DFT results

When a neutral interstitial lithium atom in GeSSe (C2, no. 5) (36-atom supercell, referenced to the pure elements) is calculated with SevenNet-l3i5+D3(BJ) (machine-learned potential), the E_form is -2.09 eV.
We ran DFT-LDA on the neutral tin vacancy in rock salt SnAs (in the arsenic-rich limit, using a cell of 32 atoms) (remark: doubtful: it includes the strain energy of another functional's geometry) and found that its E_form is 1.47 eV.
We ran GGA-PBEsol on neutral antisite yttrium on the scandium sublattice (site 3 of 4) in Y3Sc4InN8 (Pm, no. 6) (32-atom supercell, referenced to the pure elements) (remark: doubtful: it includes the strain energy of another functional's geometry) and found that its E_form is 0.23 eV.
When neutral antisite indium on the gallium sublattice in ordered In0.5Ga0.5 (Pm-3m, no. 221) (in the gallium-rich limit, using a cell of 32 atoms) is calculated with r²SCAN, the E_form is -0.40 eV.